Computed values

Task: estimate the HSE06 result for Li_Ga–Hᵢ in alpha-GaN (charge 0, spin 1/2, about Cs symmetry, nucleus: Ga with 4 N at 1.94 to 1.95 Å, 3.53 Å from the atom with the most spin) (remark: the isotropic part lacks core polarization).
Answer: principal ⁶⁹Ga hyperfine value (smallest in size) -11.3 MHz, principal ⁶⁹Ga hyperfine value (middle in size) -12.6 MHz and principal ⁶⁹Ga hyperfine value (largest in size) -12.8 MHz

Q: What does HSE06 give for Si_Ga–Hᵢ in zinc-blende GaAs (F-43m, No. 216) (charge +1, spin 1/2, about C3v symmetry, nucleus: Ga with 4 As at 2.44 to 2.46 Å, 6.8 Å from the atom with the most spin, mean of 3 alike) (remark: this charge is never the stable one; the isotropic part lacks core polarization)?
A: The principal ⁶⁹Ga hyperfine value (smallest in size) is 24.7 MHz, the principal ⁶⁹Ga hyperfine value (middle in size) is 25.3 MHz and the principal ⁶⁹Ga hyperfine value (largest in size) is 30.0 MHz.

Task: estimate the HSE06 result for Al on Zn's site next to Li on Zn's site in InGaZnO4 (P2/m) (Ga and Zn ordered in rows, charge +1, spin 1/2, about C1 symmetry, nucleus: Ga with 5 O at 1.87 to 2.12 Å, 1.92 Å from the atom with the most spin) (remark: the isotropic part lacks core polarization).
Answer: principal ⁶⁹Ga hyperfine value (smallest in size) -80.3 MHz, principal ⁶⁹Ga hyperfine value (middle in size) -81.8 MHz and principal ⁶⁹Ga hyperfine value (largest in size) -84.8 MHz

Q: What does HSE06 give for the As_Ga defect in zinc-blende GaP (F-43m, No. 216) (charge -1, spin 1/2, about C3v symmetry, nucleus: Ga with 4 P at 2.35 to 2.37 Å, 3.14 Å from the atom with the most spin, mean of 3 alike) (remark: the isotropic part lacks core polarization)?
A: The principal ⁶⁹Ga hyperfine value (smallest in size) is -21.5 MHz, the principal ⁶⁹Ga hyperfine value (middle in size) is -24.5 MHz and the principal ⁶⁹Ga hyperfine value (largest in size) is -28.3 MHz.

Q: What does HSE06 give for the Li_Ga defect in beta-Ga₂O₃ (charge +1, spin 3/2, on the Ga site with 4 O at a mean 1.84 Å, about Cs symmetry, nucleus: Ga with 4 O at 1.82 to 1.89 Å, 3.54 Å from the atom with the most spin, mean of 2 alike) (remark: the ground state is unsure; the isotropic part lacks core polarization)?
A: The principal ⁶⁹Ga hyperfine value (smallest in size) is -25.1 MHz, the principal ⁶⁹Ga hyperfine value (middle in size) is -26.1 MHz and the principal ⁶⁹Ga hyperfine value (largest in size) is -26.6 MHz.